Formula & Case & Functional & Remark & Emission linewidth at 0 K for hole capture by the 0 charge state [eV] \\
\hline
m-hafnium oxide & C_O center, O site with 4 Hf ligands, mean bond length 2.20 Å, net spin moment 1 μB when the charge is +1 and 0 μB when it is 0, metastable geometry at charge +1 & r²SCAN & one charge is never the lowest (negative U); the spin is unsure; the host also self-traps holes; such values missed their lab check & 0.51 \\